Computed values

We ran hybrid DFT (HSE06) on CsMgCrF6 (space group P312, trigonal) and found that its calculated minimum direct band gap is 5.95 eV.
We ran r2SCAN+rVV10 on Sr6Ge2NF (space group Fm-3m, cubic) and found that its calculated minimum direct band gap is 0.21 eV.
When Y4NiCr3O12 (space group P-1, triclinic) is calculated with hybrid DFT (HSE06), the calculated minimum direct band gap is 1.59 eV.
When C18H14FNO4 (space group P21) is calculated with hybrid DFT (HSE06), the calculated minimum direct band gap is 4.06 eV and the calculated band gap in the presence of spin-orbit coupling is 4.06 eV.